DFT results

Task: estimate the LDA result for a 2D slab of WNbTe4 [No. 8] (1 ML).
Answer: E_vac − EF 5.17 eV

Q: What does LDA give for a 2D slab of NiClI [No. 160] (1 ML) (remark: doubtful)?
A: The E_vac − EF is 5.95 eV.

Experiment gives Cu (Fm-3m) a work function of 4.7 eV (approximate value, photoelectric).
Q: What does GGA-PBE give for hcp Cu (0001) (slab thickness = 10.3 Å)?
A: The E_vac − EF is 4.72 eV.

Measurements on Pd (Fm-3m) find a work function of 5.12 eV (given as chemical potential of solid metal).
Q: What does r²SCAN give for hcp Pd (10-10) (slab thickness = 9.4 Å)?
A: The E_vac − EF is 5.16 eV.